PtCuIn3Sn (Pmm2) by PBEsol => density 9.45 g/cm³, states at Fermi level 0.32 per eV per atom
antiperovskite Na3HSe by r²SCAN => density 2.72 g/cm³, energy above competing phases 24 meV/atom, cohesive energy 2.47 eV/atom
Sc2CO (R-3m) by r²SCAN => density 4.09 g/cm³, cohesive energy 6.75 eV/atom, states at Fermi level 0.02 per eV per atom
Ga2Y4Te3 (P-3m1) by r²SCAN+rVV10 => density 6.19 g/cm³, energy above competing phases 29 meV/atom, cohesive energy 4.78 eV/atom, states at Fermi level 0.34 per eV per atom
HfCs2P2 (Ibam) by r²SCAN+rVV10 => density 4.59 g/cm³, energy above competing phases -18 meV/atom, cohesive energy 3.94 eV/atom
ScAuZn2 (F-43m) by PBEsol => density 9.55 g/cm³, states at Fermi level 0.41 per eV per atom
β-Ge3N4 (P63/m) by r²SCAN => density 5.27 g/cm³, energy above competing phases -155 meV/atom, cohesive energy 4.56 eV/atom; vs measured: Ge3N4 (phase not stated): density = 5.25 g/cm³ (300 K)
BiPb2NaO6 (R3) by r²SCAN => density 8.51 g/cm³, energy above competing phases 30 meV/atom, cohesive energy 3.79 eV/atom
BeZr3C3 (R3m) by PBE => density 6.31 g/cm³, energy above competing phases 14 meV/atom, cohesive energy 7.30 eV/atom, states at Fermi level 0.14 per eV per atom
cubic antiperovskite SnCa3O by r²SCAN+rVV10 => density 3.83 g/cm³, energy above competing phases -67 meV/atom, cohesive energy 4.44 eV/atom
Zn3Ag (P6_3/mmc) by r²SCAN => density 8.50 g/cm³, energy above competing phases 14 meV/atom, states at Fermi level 0.21 per eV per atom
LiNiZrN2 (P3m1), no spin by r²SCAN => density 5.80 g/cm³, cohesive energy 5.20 eV/atom, states at Fermi level 0.31 per eV per atom
TlTa(BO3)2 (R-3) by PBEsol => density 6.38 g/cm³
strontium orthotellurate (R-3) by r²SCAN => density 5.39 g/cm³, energy above competing phases 20 meV/atom, cohesive energy 5.01 eV/atom
WCs2Te4 (P2_1/m) by r²SCAN+rVV10 => density 5.30 g/cm³, cohesive energy 3.48 eV/atom
PtMoTi2 (Fm-3m) by r²SCAN => density 10.48 g/cm³, energy above competing phases -72 meV/atom, cohesive energy 5.87 eV/atom, states at Fermi level 0.35 per eV per atom
ZrFe2Si2 (I4/mmm), no spin by r²SCAN => density 6.34 g/cm³, cohesive energy 5.35 eV/atom, states at Fermi level 0.517 per eV per atom
Zn2Ir5GeB2 (Pmc2_1) by r²SCAN => density 15.29 g/cm³, energy above competing phases 114 meV/atom, cohesive energy 5.68 eV/atom, states at Fermi level 0.33 per eV per atom
MoONCl (P2_1/m) by r²SCAN+D4 => density 3.63 g/cm³
iodine monochloride (P2_1/c) by r²SCAN+D4 => density 3.86 g/cm³, energy above competing phases -15 meV/atom; vs measured: density = 3.86 g/cm³ (293 K, approximate)
tetrasulfur tetranitride (I-4m2) by r²SCAN+D4 => density 1.93 g/cm³; vs measured: S4N4 (monoclinic, P21/c): density = 2.24 g/cm³ (291 K)
CeCs2Br6 (Fm-3m) by r²SCAN+rVV10 => density 4.43 g/cm³, energy above competing phases -58 meV/atom, cohesive energy 3.64 eV/atom
LiLaSn (F-43m) by r²SCAN => density 4.49 g/cm³, cohesive energy 3.53 eV/atom
BaCrS2 (P4/nmm) by r²SCAN+rVV10 => density 4.39 g/cm³, energy above competing phases 5 meV/atom, cohesive energy 4.70 eV/atom